Computed values

formula	space group	case	theory	remark	Hf-177 isotropic HFCC [MHz]	axial part (A∥ − A_iso)/2 of the ¹⁷⁷Hf hyperfine tensor [MHz]
o-HfO₂	Pca2₁	complex of a F atom occupying an O lattice site and a C atom occupying an O lattice site (FO–CO), charge +2, spin 1/2, on the O site with 3 Hf at a mean 2.10 Å and the O site with 3 Hf at a mean 2.10 Å, about C1 symmetry, nucleus: Hf with 6 O at 2.09 to 2.30 Å and 1 C at 2.23 Å, 2.23 Å from the atom with the most spin	PBEsol on HSE06 geometries	the electron may be partly the host's own; the isotropic part lacks core polarization	34.4	7.90